compound & space group & functional & remark & formation energy from the elements [eV/atom] \\
\hline
NaScPb$_2$O$_6$ & R3, No. 146 & MS2 & doubtful: it includes the strain energy of another functional's geometry & -1.77 \\
Ba2Ni3Ga & Pmm2 & BEEF-vdW & - & -0.15 \\
Mg$_2$SiSe$_4$ & Fd-3m, No. 227 & optB88-vdW & - & -0.88 \\
zircon-type lanthanum vanadate & - & HSE06 & - & -3.17 \\
LaZnAl & Imm2, No. 44 & LDA & - & -0.43 \\
B4PAs2Sb & Pmm2 & PET-MAD-S 1.6 (machine-learned potential) & - & -0.05 \\
ordered Pb$_2$Si$_{0.5}$Ge$_{2.5}$ & Cm, No. 8 & BEEF-vdW & - & 0.25 \\
Mg$_4$Al & I4/m, No. 87 & PET-MAD-S 1.6 (machine-learned potential) & - & 0.01 \\